Simulation summary

PBEsol gives Br diffusion in bulk Rh (remark: the same calculation in r2SCAN missed its lab check) a migration barrier of the pair of substitutional Br and a vacancy on Rh sites of 2.26 eV.